DFT results

[PBE0-D3(BJ)//ωB97X-D3(BJ)] gas-phase DEA reaction GeBr4 + e⁻ → GeBr3 + Br⁻ (remark: not checked against measurements): 0 K thermochemical limit for the reaction = -0.24 eV
[HSE06] elemental silicon (Si), selenium on a lattice site complexed with oxygen in an interstitial position, total magnetization (μB): 1 for q = +1, 0 for q = 0 (remark: from an extrapolated curve; such barriers missed their lab check, and real ones can be far lower): classical barrier to electron trapping by the defect in charge state +1, from configuration-coordinate curves = 0.47 eV
[r2SCAN] low quartz (silicon dioxide), tin at the silicon position complexed with a silicon vacancy, charge 0, atom: O with 1 Si at 1.58 Å and 1 Sn at 1.91 Å, 1.9 Å from the defect: O Bader charge q (ground state) = -1.46 e, Bader charge difference Δq of O (defective minus pristine crystal) = 0.16 e
[r2SCAN on r2SCAN+rVV10 geometries] adsorbate-free Mo(110), adsorbed product of the step WF6 → WF5* + F*, θ = 0.89 nm⁻² (remark: the product may have lower forms): work function with the adsorbate present = 5.55 eV
[B3LYP-D4/C-PCM with no outer waters] [HfF2(OH)3(H2O)]⁻ anion in water, octahedral, spin multiplicity 1: maximum harmonic frequency ω_max = 3850 cm-1
[harmonic transition-state theory on optB88-vdW//rev-vdW-DF2] the reaction CH3CH* → CH3C* + H* on Al-terminated γ-TiAl(110) (remark: the same calculation in rev-vdW-DF2 missed its lab check on barriers): decadic logarithm of the forward rate coefficient in s⁻¹ at 200 °C = 10.0, decadic logarithm of the forward rate coefficient in s⁻¹ at 300 °C = 10.7, decadic logarithm of the forward rate coefficient in s⁻¹ at 400 °C = 11.1, 300 °C reverse rate constant per site at unit coverages, log10(k/s⁻¹) = 5.5
[PBE0-D3(BJ)/SMD//B3LYP-D4] the aqueous cleavage of the Ge-Si bond of Ge(SiH3)F2-SiH3 (a cluster model of SiGe) by F⁻, 3 further explicit waters, etchant at 1 mol/L, associative path (remark: this method missed its lab check; B3LYP-D4 and ωB97M-V disagree, so the saddle may be misplaced; ωB97M-V's barriers for Ge and SiGe are far above those from measured etch rates): activation free energy at 25 °C (largest rise from the reactants or any earlier minimum) = 136.6 kJ/mol, log₁₀(k_TST/s⁻¹) per bond (25 °C, [etchant] = 1 M) = -11.1
[r2SCAN with HSE06 band edges] Dy2O3 (Ia-3), Mo on Dy's site, on the 8a site with 6 O neighbours at a mean 2.28 Å, in the growth that favours it most, with chemical potentials relative to the elements of -0.26 eV for Mo and -4.51 eV for Dy (remark: the guest's 4f shell is frozen; not checked against measurements): ΔEf(q = +3) with the Fermi energy at the VBM = -7.06 eV, ΔEf(q = +2) with the Fermi energy at the VBM = -4.98 eV, ΔEf(q = +1) with the Fermi energy at the VBM = -2.20 eV, ΔEf(q = 0) with the Fermi energy at the VBM = 1.09 eV, ΔEf(q = -1) with the Fermi energy at the VBM = 6.51 eV, midgap formation energy = 0.47 eV
[HSE06 (partly with r2SCAN force constants) + T-matrix and Boltzmann transport] 3C-carborundum (#216), C vacancy, N_defect = 1e20 cm^-3, charge state +2, free-carrier scattering omitted (remark: the same calculation in r2SCAN missed its lab check on dopants that give free carriers; the defect's scattering is probably a little low; from a small supercell, whose images affect the defect strongly; a lower structure may have been missed; this charge state may not be the stable one): average rate of phonon scattering by defects at 2 THz = 0.36 ns⁻¹, average rate of phonon scattering by defects at 3 THz = 2.4 ns⁻¹, average rate of phonon scattering by defects at 4 THz = 14 ns⁻¹, average rate of phonon scattering by defects at 6 THz = 320 ns⁻¹, average rate of phonon scattering by defects at 8 THz = 110 ns⁻¹, average rate of phonon scattering by defects at 12 THz = 96 ns⁻¹
[DD-r2SCAN] monoclinic HfO2 (P21/c), Ru on Hf's site, net spin 3 μB at charge +1 and 2 μB at charge 0 (remark: such values missed their lab check): vertical emission energy for radiative capture of an electron by the defect in charge state +1 = 3.51 eV, vertical absorption energy for exciting an electron from the defect at charge 0 to the conduction band = 5.18 eV
[rev-vdW-DF2] subsurface interstitial H under the Pt(111) surface, the most weakly bound atom of an adsorbed layer of 14.8 H atoms/nm² (7 per cell), with the others left on the surface, most stable site up to 2.15 Å deep: lowest of the three vibrational frequencies of H (host atoms fixed) = 654 cm-1, middle of three vibrational eigenfrequencies with only the H atom free to move = 663 cm-1, highest of the three H normal-mode frequencies in a rigid host = 894 cm-1
[ωB97M-V//r2SCAN+rVV10] SiH3(NiPr2) on hydroxylated bixbyite Y2O3(111) with 3.1 bridging OH per nm², coverage 0.52 × 10¹⁴ cm⁻², molecular state (remark: not checked against measurements): E_slab+ads − E_slab − E_ads,free = -1.45 eV